{"formula": "cubic CoSi2", "sg": "Fm-3m", "case": "slip on (001) with slip vector [100], d = 1.33 Å between the atomic planes on either side of the cut", "xc": "PBEsol on r²SCAN geometries", "remark": "not checked against measurements", "γ_usf, relaxed parallel as well as perpendicular to the slip plane [mJ/m²]": 1921}
{"formula": "bare Ru(0001)", "case": "band of the N-N stretch of NH2 bonded to N and Ru (mixed with the skeletal bend at Ru bonded to N and 9 Ru; one mode per cell) at the reacting site after the step N2H4 → NHNH2* + H* (N2H4 dissociates at a bond to H), 1.0 nm² cell", "xc": "rev-vdW-DF2", "remark": "such values missed their lab check in r2SCAN+rVV10; the product may have lower forms", "harmonic frequency ω [1/cm]": 885}
{"formula": "wurtzite Al0.83Sc0.17N with Y on 16.7% of the cation sites", "case": "stress-free, one quasi-random Al32Sc8Y8N48 cell", "xc": "r²SCAN+rVV10", "average QTAIM atomic charge of Al [e]": 2.49, "average QTAIM atomic charge of Y [e]": 1.96, "average QTAIM atomic charge of Sc [e]": 1.89, "average QTAIM atomic charge of N [e]": -2.30}
{"formula": "o-HfO2", "sg": "Pca21", "case": "zirconium-for-hafnium substitution (ZrHf)", "xc": "r²SCAN with HSE06 band edges", "remark": "less sure for a partly filled d or f shell; the carriers may be the host's own; a charge may not be stable; the host's gap may be too narrow", "(0/4-) defect level above the top of the valence band [eV]": 5.48, "(0/4-) defect level below the bottom of the conduction band [eV]": 0.60}
{"formula": "[Cd(C3H4N2)(OH)(H2O)4]+ in water", "case": "octahedral, singlet, ligand bound by 1 ring N, protonated at ring N; ligand, in any protonation state: imidazole", "xc": "B3LYP-D4/C-PCM with 12 explicit outer waters", "average Cd–N(ring) bond length [Å]": 2.256, "average Cd–O(hydroxide) bond length [Å]": 2.192, "⟨r(Cd–OH2)⟩ [Å]": 2.450, "total number of HBs donated to the outer solvating waters": 9, "number of H-bonds accepted by the solute from the outer waters": 6}
{"formula": "silicon–xenon neutral-atom pair in isolation", "case": "vs. E_cm, classical scattering on the repulsive part of V(r), lowest state found", "xc": "scalar-relativistic PBE0", "remark": "not checked against measurements", "transport cross section at 100 eV [Å²]": 4.63, "transport cross section at 300 eV [Å²]": 2.60, "transport cross section at 1000 eV [Å²]": 1.29, "transport cross section at 3000 eV [Å²]": 0.607}
{"formula": "selenium–krypton neutral-atom pair in isolation", "case": "spin-polarized (unrestricted), lowest state found", "xc": "scalar-relativistic r²SCAN", "excess of α over β electrons at an interatomic distance of 3.5 Å": 2}
{"formula": "O vacancy with 2 Al substituting for 2 neighboring Hf near the a-HfO2/a-In3GaZn2O8 interface", "case": "distance from interface 1 into the amorphous HfO2: 0.1 Å", "xc": "hybrid DFT (HSE06)", "remark": "one site in one model; shallow levels aren't counted; a nearby site is lower; a lower state of another sort isn't counted; includes a wider rearrangement of the stack", "stable charge state at the VBM of amorphous In3GaZn2O8 [e]": 2, "stable defect charge for the Fermi level at the bottom of the conduction band of amorphous In3GaZn2O8 [e]": 0.00}